Computed values

With PET-OMat-S (machine-learned potential), we obtain for the (110) tetragonal Ti2Pd2GaBi surface [I-42d, tetragonal] (4.3-Å-thick slab) a surface energy of 1.13 J/m2.
With DFT-HSE06, we obtain for the (100) monoclinic MgPbS2 surface [C2/m, monoclinic] (5.6-Å-thick slab) a surface energy of 0.11 J/m2.
With DFT-r2SCAN, we obtain for the (100) surface of ScRhCoSi2 [I-4m2] (3.8 Å film) a surface energy of 2.13 J/m2.
With DFT-HSE06, we obtain for the (11-20) hexagonal FrYO2 surface [P63/mmc, hexagonal] (8.9-Å-thick slab) a surface energy of 0.54 J/m2.
With DFT-PBEsol, we obtain for the (100) tetragonal ZrCoSi surface [P4/nmm, tetragonal] (16.7-Å-thick slab) a surface energy of 2.52 J/m2.
With MEAM (force field), we obtain for the (001) tetragonal TiV surface [P4/nmm, tetragonal] (19.3-Å-thick slab) a surface energy of 2.88 J/m2.
Calculations on the (11-20) trigonal Cs2NaMnH6 surface [P-3m1, trigonal] (6.2-Å-thick slab) with DFT-HSE06 yield a surface energy of 0.21 J/m2.
With GAM, we obtain for the (110) tetragonal V8Co surface [I4/mmm, tetragonal] (6.2-Å-thick slab) (remark: doubtful: it includes the strain energy of another functional's geometry) a surface energy of 3.34 J/m2.
With PET-OMAD-S (machine-learned potential), we obtain for the (001) surface of YAu3 [Pmmn] (15.3 Å film) a surface energy of 1.32 J/m2.
With DFT-PBEsol, we obtain for the (010) orthorhombic Ti2VSi3 surface [Amm2, orthorhombic] (3.7-Å-thick slab) a surface energy of 2.36 J/m2.
With DFT (LDA), we obtain for the (100) tetragonal ordered LaP0.2Sb0.8 surface [I4/mmm, tetragonal] (9.0-Å-thick slab) (remark: doubtful: it includes the strain energy of another functional's geometry) a surface energy of 1.07 J/m2.
Calculations on the (001) surface of PrAsO4 [I41/a] (5.7 Å film) with PET-OMat-S (machine-learned potential) yield a surface energy of 0.64 J/m2.
Calculations on the (10-10) hexagonal WRu5 surface [P-62m, hexagonal] (16.3-Å-thick slab) with DFT-PBEsol yield a surface energy of 3.63 J/m2.
Calculations on the (100) tetragonal Rb4IrO4 surface [I4/m, tetragonal] (8.2-Å-thick slab) with DFT-r2SCAN (remark: not the ground state) yield a surface energy of 0.50 J/m2.
With WC, we obtain for the (010) monoclinic Pd3AgTe surface [P21/m, monoclinic] (7.1-Å-thick slab) (remark: doubtful: it includes the strain energy of another functional's geometry) a surface energy of 1.14 J/m2.
With DFT-r2SCAN, we obtain for the (101) surface of Ti4SiBi2 [I4/mcm] (4.4 Å film) a surface energy of 1.33 J/m2.
Calculations on the (110) tetragonal MgSc2Co surface [P4/mmm, tetragonal] (8.8-Å-thick slab) with DFT (LDA) (remark: doubtful: it includes the strain energy of another functional's geometry) yield a surface energy of 1.26 J/m2.
Calculations on the (10-11) trigonal SrAg2Te2 surface [P-3m1, trigonal] (7.1-Å-thick slab) with PET-OMat-S (machine-learned potential) yield a surface energy of 0.14 J/m2.
With DFT-r2SCAN, we obtain for the (10-10) hexagonal Hf6NiSe2 surface [P-62m, hexagonal] (19.0-Å-thick slab) a surface energy of 1.30 J/m2.
Calculations on the (110) cubic Cs2NaAlF6 surface [Fm-3m, cubic] (6.1-Å-thick slab) with DFT-PBEsol yield a surface energy of 0.36 J/m2.
With DFT-r2SCAN, we obtain for the (001) tetragonal SrH4N2 surface [I41/amd, tetragonal] (10.9-Å-thick slab) a surface energy of 0.40 J/m2.
With DFT-HSE06, we obtain for the (11-20) surface of Ce2O2S [P-3m1] (3.9 Å film) (remark: doubtful: it includes the strain energy of another functional's geometry) a surface energy of 0.77 J/m2.
Calculations on the (110) monoclinic Co2Ni3Al2 surface [C2/m, monoclinic] (9.8-Å-thick slab) with WC (remark: doubtful: it includes the strain energy of another functional's geometry) yield a surface energy of 2.78 J/m2.
With DFT (LDA), we obtain for the (100) orthorhombic ZrAsS surface [Immm, orthorhombic] (3.6-Å-thick slab) (remark: doubtful: it includes the strain energy of another functional's geometry) a surface energy of 1.13 J/m2.